Calculated properties

* LuHOSe (space group #11): MACE-MPA-0 (machine-learned potential) lowest zone-center optical phonon frequency (negative if imaginary) 63.44 cm^-1
* GaTiLu (space group #129): DFT-PBEsol mean atomic volume 19.8 Å^3/atom
* HfGa5 (space group Cmmm): DFT (LDA) (remark: doubtful: it includes the strain energy of another functional's geometry) formation energy from the elements -0.20 eV atom⁻¹
* GaCuSrN (space group #129): DFT-PBEsol isotropic shear modulus μ (Hill approximation) 36.20 GPa, isotropic Young's modulus in the Voigt–Reuss–Hill (VRH) scheme 95.06 GPa, elastic constant C11 119.3 GPa, elastic constant C12 60.14 GPa, elastic constant C13 63.30 GPa, elastic constant C33 158.6 GPa
* La2SnN (space group R-3m): hybrid DFT (HSE06) DOS near EF (about ±0.2 eV) 0.284 states/eV per atom, average electron speed at the Fermi level 5.893 10⁵ m/s
* HfLi2Br6 (space group #148): DFT (r2SCAN) mean atomic volume 28.0 Å^3/atom
* Pd2Nb (space group #71): rev-vdW-DF2 DOS near EF (about ±0.2 eV) 0.626 states/eV per atom, average electron speed at the Fermi level 5.401 10⁵ m/s
* Al3In5P8 (space group #8): hybrid DFT (HSE06) calculated band gap 2.18 eV
* Al3NP2 (space group #21): hybrid DFT (HSE06) calculated band gap 0.79 eV
* Ni8PtPdCo2 (space group #12): DFT (r2SCAN) mean interatomic distance between palladium and its 12 nearest neighbouring atoms 2.552 angstrom, mean interatomic distance between platinum and its 12 nearest neighbouring atoms 2.552 angstrom
* CoRhTa (space group #194): MS-PBEl mean atomic volume 13.6 Å^3/atom
* ScLu3C2F4 (space group #8): HSE06+D3(BJ) bulk modulus 65 GPa
* V3HfS6 (space group #148): HSE03 Debye temperature from elastic constants 317.0 K
* RhMnCaAs2 (space group #22): r2SCAN+rVV10 DOS near EF (about ±0.4 eV) 0.525 states/eV per atom
* Pt3Mo2Mg (space group #123): DFT-PBEsol c-axis resistivity–mean free path product 10.39 10⁻¹⁶ Ω m², Poisson's ratio (Voigt–Reuss–Hill average) 0.265, polycrystalline longitudinal elastic wave velocity vl 5.125 km/s, S-wave velocity of the polycrystalline material 2.897 km/s, Debye temperature from elastic constants 388.5 K
* Sb2ZrO5 (space group Cmc21): optB86b-vdW (remark: doubtful) hole conductivity effective mass (directional harmonic mean) 1.390 m0